Simulation summary

Calculations on orthorhombic Ni4 Ru1 V1 [Cmcm] with r²SCAN yield a mean Bader basin volume (V) of 9.1 Å³, a mean Bader basin volume (Ni) of 11.0 Å³ and a mean Bader basin volume (Ru) of 14.5 Å³.